{"formula": "RbCuTiTe3", "sg": "Pnna", "case": "gap: HSE06, wavelength: 589, thickness: 50", "xc": "r2SCAN with independent particles and HSE06's gap", "spread of the onset of absorption between polarisations [eV]": 0.28, "absorption coefficient at 589 nm [per μm]": 6.96, "limiting solar efficiency of a film 50 nm thick [%]": 15.0, "electronic permittivity by independent particles": 7.05}
{"formula": "O3 Rb4 Zn1", "sg": "P6₃/mmc", "case": "gap: HSE06, wavelength: 589, thickness: 500", "xc": "r2SCAN with independent particles and HSE06's gap", "spread of the onset of absorption between polarisations [eV]": 0.55, "absorption coefficient at 589 nm [per μm]": 4.18, "limiting solar efficiency of a film 500 nm thick [%]": 27.7, "electronic permittivity by independent particles": 2.89}
{"formula": "Na3Li2Ge2S5", "sg": "P-1", "case": "gap: HSE06, wavelength: 589, thickness: 500", "xc": "r2SCAN with independent particles and HSE06's gap", "spread of the onset of absorption between polarisations [eV]": 0.72, "absorption coefficient at 589 nm [per μm]": 0.00, "limiting solar efficiency of a film 500 nm thick [%]": 9.0, "electronic permittivity by independent particles": 4.62}
{"formula": "Te2Cl", "sg": "Cmcm", "xc": "r2SCAN+D4 with independent particles and HSE06's gap", "spread of the onset of absorption between polarisations [eV]": 0.08}
{"formula": "Rb4ZrTe3Se", "sg": "Pnma", "case": "gap: HSE06, wavelength: 589, thickness: 500", "xc": "r2SCAN with independent particles and HSE06's gap", "spread of the onset of absorption between polarisations [eV]": 0.07, "absorption coefficient at 589 nm [per μm]": 0.00, "limiting solar efficiency of a film 500 nm thick [%]": 3.3, "electronic permittivity by independent particles": 4.23, "Abbe number": 7.2}
{"formula": "In1 Mg1 O9 P3", "sg": "P6̄c2", "case": "gap: HSE06, wavelength: 589, thickness: 500", "xc": "r2SCAN with independent particles and HSE06's gap", "spread of the onset of absorption between polarisations [eV]": 1.51, "absorption coefficient at 589 nm [per μm]": 0.00, "electronic permittivity by independent particles": 2.90, "Abbe number": 31.1}
{"formula": "I3 Nb1 O1", "sg": "C2", "xc": "r2SCAN with independent particles and HSE06's gap", "spread of the onset of absorption between polarisations [eV]": 0.12}
{"formula": "Cl4 O1 Si4", "sg": "Amm2", "xc": "r2SCAN+D4 with independent particles and HSE06's gap", "spread of the onset of absorption between polarisations [eV]": 2.27}
{"formula": "Lu1 N6 Sc1 W2", "sg": "Pc", "case": "gap: HSE06, wavelength: 800, thickness: 500", "xc": "r2SCAN+rVV10 with independent particles and HSE06's gap", "spread of the onset of absorption between polarisations [eV]": 0.14, "absorption coefficient at 800 nm [per μm]": 0.00, "limiting solar efficiency of a film 500 nm thick [%]": 17.2, "electronic permittivity by independent particles": 11.37}
{"formula": "Mo3 S4 Se2", "sg": "Amm2", "case": "gap: HSE06, wavelength: 589, thickness: 500", "xc": "r2SCAN with independent particles and HSE06's gap", "spread of the onset of absorption between polarisations [eV]": 0.92, "absorption coefficient at 589 nm [per μm]": 13.15, "limiting solar efficiency of a film 500 nm thick [%]": 20.5, "electronic permittivity by independent particles": 10.28}
{"formula": "S2 Ti1", "sg": "P3̄m1", "case": "gap: HSE06, wavelength: 589, thickness: 500", "xc": "r2SCAN with independent particles and HSE06's gap", "spread of the onset of absorption between polarisations [eV]": 0.94, "absorption coefficient at 589 nm [per μm]": 14.04, "limiting solar efficiency of a film 500 nm thick [%]": 20.2, "electronic permittivity by independent particles": 6.76}
{"formula": "La1 Li3 Sb2", "sg": "P3̄m1", "xc": "an independent-particle absorption spectrum (r2SCAN, shifted to G0W0's gap)", "spread of the onset of absorption between polarisations [eV]": 0.02, "limiting solar efficiency of a film 500 nm thick [%]": 5.0, "absorption coefficient at 1064 nm [per μm]": 0.00, "birefringence at 1064 nm": 0.242, "refractive index at 1064 nm": 4.07, "calculated height of the onset of absorption above the band gap [eV]": 0.83}
{"formula": "Ge1 Hf2 Sn1 Te6", "sg": "Cm", "case": "gap: G0W0, wavelength: 1064, thickness: 500", "xc": "r2SCAN+rVV10 with independent particles and G0W0's gap", "spread of the onset of absorption between polarisations [eV]": 0.33, "limiting solar efficiency of a film 500 nm thick [%]": 16.9, "electronic permittivity by independent particles": 13.05}
{"formula": "GeAsSe", "sg": "Cmc21", "xc": "r2SCAN+D4 with independent particles and HSE06's gap", "spread of the onset of absorption between polarisations [eV]": 0.58}
{"formula": "Hf1 S3 Sn1", "sg": "Pnma", "case": "gap: G0W0, wavelength: 589, thickness: 500", "xc": "r2SCAN with independent particles and G0W0's gap", "spread of the onset of absorption between polarisations [eV]": 0.66, "absorption coefficient at 589 nm [per μm]": 0.00, "limiting solar efficiency of a film 500 nm thick [%]": 10.2, "electronic permittivity by independent particles": 7.18}
{"formula": "Cl2 O2 W1", "sg": "Cc", "xc": "r2SCAN+D4 with independent particles and HSE06's gap", "spread of the onset of absorption between polarisations [eV]": 0.21}
{"formula": "Br1 Sb1 Se1", "sg": "Pnma", "xc": "r2SCAN+D4 with independent particles and HSE06's gap", "spread of the onset of absorption between polarisations [eV]": 0.22}
{"formula": "B2 Mg1 O4", "sg": "C2/c", "case": "gap: HSE06, wavelength: 157, thickness: 500", "xc": "r2SCAN with independent particles and HSE06's gap", "spread of the onset of absorption between polarisations [eV]": 0.55, "absorption coefficient at 157 nm [per μm]": 0.00, "electronic permittivity by independent particles": 2.77, "Abbe number": 108.1}
{"formula": "Ag1 Li1 Nb2 O6", "sg": "Cc", "case": "gap: HSE06, wavelength: 1310, thickness: 500", "xc": "r2SCAN+rVV10 with independent particles and HSE06's gap", "spread of the onset of absorption between polarisations [eV]": 0.23, "absorption coefficient at 1310 nm [per μm]": 0.00, "limiting solar efficiency of a film 500 nm thick [%]": 2.1, "electronic permittivity by independent particles": 5.33, "Abbe number": 17.6}
{"formula": "Ir2 Sn3 Te3", "sg": "R3̄", "case": "gap: own, wavelength: 589, thickness: 500", "xc": "r2SCAN+rVV10 with independent particles and r2SCAN+rVV10's gap", "spread of the onset of absorption between polarisations [eV]": 0.20, "absorption coefficient at 589 nm [per μm]": 35.10, "limiting solar efficiency of a film 500 nm thick [%]": 4.4, "electronic permittivity by independent particles": 18.75}
{"formula": "Sb16O23", "sg": "P-421m", "case": "gap: HSE06, wavelength: 589, thickness: 500", "xc": "r2SCAN with independent particles and HSE06's gap", "spread of the onset of absorption between polarisations [eV]": 0.12, "absorption coefficient at 589 nm [per μm]": 0.00, "limiting solar efficiency of a film 500 nm thick [%]": 3.4, "electronic permittivity by independent particles": 4.50, "Abbe number": 14.8}
{"formula": "B2 Cl1 K3 O10 Si3", "sg": "P1", "case": "gap: HSE06, wavelength: 589, thickness: 500", "xc": "r2SCAN with independent particles and HSE06's gap", "spread of the onset of absorption between polarisations [eV]": 0.19, "absorption coefficient at 589 nm [per μm]": 0.00, "electronic permittivity by independent particles": 2.48, "Abbe number": 74.2}
{"formula": "Cs2 O3 Sn2", "sg": "I4/mmm", "case": "gap: G0W0, wavelength: 589, thickness: 500", "xc": "r2SCAN+rVV10 with independent particles and G0W0's gap", "spread of the onset of absorption between polarisations [eV]": 0.18, "absorption coefficient at 589 nm [per μm]": 0.00, "limiting solar efficiency of a film 500 nm thick [%]": 2.0, "electronic permittivity by independent particles": 3.88, "Abbe number": 14.1}
{"formula": "P1 Sb1 Se3", "sg": "P3", "case": "gap: HSE06, wavelength: 589, thickness: 50", "xc": "r2SCAN with independent particles and HSE06's gap", "spread of the onset of absorption between polarisations [eV]": 0.00, "absorption coefficient at 589 nm [per μm]": 20.79, "limiting solar efficiency of a film 50 nm thick [%]": 22.2, "electronic permittivity by independent particles": 12.46}
{"formula": "BaGaSnH", "sg": "P3m1", "xc": "an independent-particle absorption spectrum (r2SCAN, shifted to G0W0's gap)", "spread of the onset of absorption between polarisations [eV]": 0.64, "limiting solar efficiency of a film 500 nm thick [%]": 24.6, "absorption coefficient at 1064 nm [per μm]": 3.69, "birefringence at 1064 nm": 1.114, "refractive index at 1064 nm": 4.20, "calculated height of the onset of absorption above the band gap [eV]": 0.03}
{"formula": "Bi4O7", "sg": "P-1", "case": "gap: HSE06, wavelength: 589, thickness: 500", "xc": "r2SCAN+rVV10 with independent particles and HSE06's gap", "spread of the onset of absorption between polarisations [eV]": 0.21, "absorption coefficient at 589 nm [per μm]": 0.00, "limiting solar efficiency of a film 500 nm thick [%]": 12.8, "electronic permittivity by independent particles": 5.83}
{"formula": "F3 Li1 Ra1", "sg": "Pm3̄m", "case": "gap: HSE06, wavelength: 193, thickness: 500", "xc": "r2SCAN with independent particles and HSE06's gap", "spread of the onset of absorption between polarisations [eV]": 0.00, "absorption coefficient at 193 nm [per μm]": 0.00, "electronic permittivity by independent particles": 2.50, "Abbe number": 100.4}
{"formula": "Al2 Se4 Zn1", "sg": "Pmm2", "case": "gap: HSE06, wavelength: 589, thickness: 500", "xc": "r2SCAN with independent particles and HSE06's gap", "spread of the onset of absorption between polarisations [eV]": 0.94, "absorption coefficient at 589 nm [per μm]": 0.00, "limiting solar efficiency of a film 500 nm thick [%]": 8.4, "electronic permittivity by independent particles": 5.70}
{"formula": "Ge1 Li1 Sb1 Te3", "sg": "P3m1", "case": "gap: own, wavelength: 589, thickness: 500", "xc": "r2SCAN+rVV10 with independent particles and r2SCAN+rVV10's gap", "spread of the onset of absorption between polarisations [eV]": 0.01, "absorption coefficient at 589 nm [per μm]": 94.53, "limiting solar efficiency of a film 500 nm thick [%]": 25.9, "electronic permittivity by independent particles": 27.48}
{"formula": "Na1 O3 Ta1", "sg": "R3̄", "case": "gap: HSE06, wavelength: 589, thickness: 500", "xc": "r2SCAN with independent particles and HSE06's gap", "spread of the onset of absorption between polarisations [eV]": 0.00, "absorption coefficient at 589 nm [per μm]": 0.00, "electronic permittivity by independent particles": 3.55, "Abbe number": 39.9}
{"formula": "Ag2 Te3", "sg": "C2", "case": "gap: HSE06, wavelength: 2000, thickness: 500", "xc": "r2SCAN+rVV10 with independent particles and HSE06's gap", "spread of the onset of absorption between polarisations [eV]": 0.16, "absorption coefficient at 2000 nm [per μm]": 0.00, "limiting solar efficiency of a film 500 nm thick [%]": 23.4, "electronic permittivity by independent particles": 17.90}
{"formula": "As1 Ba2 Mg2 Na1 Sb2", "sg": "P6₃/mmc", "case": "gap: HSE06, wavelength: 589, thickness: 50", "xc": "r2SCAN with independent particles and HSE06's gap", "spread of the onset of absorption between polarisations [eV]": 0.03, "absorption coefficient at 589 nm [per μm]": 12.10, "limiting solar efficiency of a film 50 nm thick [%]": 12.6, "electronic permittivity by independent particles": 8.56}